We ran rev-vdW-DF2 on the decomposition of surface-bound MoCl<sub>5</sub> to surface-bound MoCl<sub>4</sub> and Cl on Mo(110) with 3.6 coadsorbed CH<sub>3</sub> per nm² (cell cross-section 1.12 nm^2) (remark: this method missed its lab check on clean surfaces' barriers; a bond is so stretched that an adsorbate may be little more than its pieces; an adsorbed state may be short-lived; it may split as it lands; the saddle has no imaginary mode on a rigid slab; the layer rearranges into a higher form than its reference, and a lower one may exist) and found that its reaction barrier measured from the adsorbed reactant is 0.29 eV.
When splitting of CHCHC* into CHC* and CH* on the (111) face of rhodium with preadsorbed nitrogen at 4.0 × 10¹⁴ cm⁻² (cell cross-section 1.01 nm^2) is calculated with optB88-vdW//rev-vdW-DF2 (remark: the same calculation in rev-vdW-DF2 missed its lab check on clean surfaces' barriers), the reaction barrier measured from the adsorbed reactant is 1.25 eV, the transition-state energy relative to the separately adsorbed products is 0.96 eV and the change in transition-state energy from the clean surface, with both energies relative to the gas is 0.45 eV.